## RuNi6Zn [P4/mmm], neutral Ru-on-Zn antisite, 32-atom cell, from the pure elements
PBEsol results
remark: doubtful: the cells may be in different spin or electronic states, so their differences needn't come from the stated change
E_f: 1.41 eV

## Y5InAl4 [P4/mmm]
PET-OMAD-S (machine-learned potential) results
G_VRH: 31.80 GPa
Young's modulus (Voigt–Reuss–Hill average): 81.14 GPa
C11: 76.74 GPa
C12: 51.04 GPa
C13: 53.05 GPa
C33: 74.78 GPa